Computed values

HSE06 ΔSCF on r2SCAN geometries gives an In atom (neighbours O at 2.03, 2.11, 2.12, 2.28 and 2.32 Å; nearest metal Ga at 2.98 Å; 2.58 Å from the defect) at an O vacancy (charge +2; the missing O was bonded to 2 In and 2 Zn; nearest metals In at 2.0 Å, Zn at 2.5 Å, In at 2.6 Å, Zn at 3.1 Å and Zn at 3.3 Å) in underdense amorphous InGaZnO4 of density 5.53 g/cm³ (remark: not checked against measurements; a learned potential made the glass; includes a lasting rearrangement of the glass; without the cell's charged background, about 0.2 eV higher per unit of positive charge) a ΔBE(In 3d) relative to the In mean in the defect-free film of 0.62 eV.